Ti2NbRu6Al3 [P-3m1], (10-10) surface, 7.4 Å film by optPBE-vdW → density of states within about 0.2 eV of the Fermi energy 0.748 states/eV per atom
TiV₆Mo₅(010) surface [Cmmm], 6.5 Å film by DFT-PBEsol → surface energy γ 2.96 J/m²